Crystal; Symmetry; Case; Method; Remark; E_surf [J m⁻²]
zinc-blende CdTe; F-43m; (110) surface, 7.0 Å film; PW91; doubtful: it includes the strain energy of another functional's geometry; 0.22
hcp Hf; -; (10-10)-oriented surface, t_film = 13.7 Å; PBEsol; -; 2.06
InCu3O2; R-3m; (0001)-oriented surface, t_film = 9.7 Å; MACE-MPA-0 (machine-learned potential); -; 0.10
beta-GaAlO3; -; (100)-oriented surface, t_film = 17.9 Å; MACE-MPA-0 (machine-learned potential); -; 0.42
LiAu3; Pm-3m; (111) surface, 9.2 Å film; RPBE+D3; doubtful: it includes the strain energy of another functional's geometry; 1.45
SrSi2; P-3m1; (11-20)-oriented surface, t_film = 4.0 Å; PET-OMAD-S (machine-learned potential); -; 0.78
MgZn3O4; Cm; (010) surface, 4.9 Å film; PET-MAD-S 1.6 (machine-learned potential); -; 1.30
Nb3B2; P4/mbm; (100)-oriented surface, t_film = 9.3 Å; PBEsol; doubtful: it includes the strain energy of another functional's geometry; 3.41